Computed values

We ran r²SCAN+U on YFe2O4 [P-1, triclinic] and found that its bulk modulus is 158 GPa.
When CsNaP3 [Fmmm, orthorhombic] is calculated with r²SCAN+rVV10, the volume is 28.3 Å³ per atom.
When Na2C2O4N8·3H2O [C2] is calculated with r2SCAN meta-GGA, the energy of formation is -0.46 eV per atom.
We ran r²SCAN+rVV10 on AuSbCl6 [P-1, triclinic] and found that its nearest neighbours (Au–Cl) is 2.31 Å and its nearest neighbours (Sb–Cl) is 2.37 Å.
We ran r²SCAN+U on BiMn2OsO8 [Cmmm, orthorhombic] and found that its mean Bader basin volume (Bi) is 13.9 Å³, its mean Bader basin volume (Mn) is 8.2 Å³, its mean Bader basin volume (Os) is 10.2 Å³ and its mean Bader basin volume (O) is 12.1 Å³.
We ran r2SCAN meta-GGA on Mg2Fe12P7 [Pm] and found that its energy of formation is -0.36 eV per atom.
We ran r2SCAN meta-GGA on K3LiPu2O9 [P-3m1] and found that its energy above hull is 44 meV/atom, its cohesive energy is 4.72 eV/atom, its density is 5.79 g/cm³ and its formation energy with spin-orbit coupling is -2.383 eV/atom.
When TaMn2Pt8 [C2/m, monoclinic] is calculated with r2SCAN meta-GGA, the electrons per atom (filled shells, Ta 5d) is 3.8, the band centre from the Fermi level (filled shells, Ta 5d) is -3.82 eV, the electrons per atom (filled shells, Mn 3d) is 5.5, the band centre from the Fermi level (filled shells, Mn 3d) is -3.10 eV, the electrons per atom (filled shells, Pt 5d) is 9.0 and the band centre from the Fermi level (filled shells, Pt 5d) is -3.58 eV.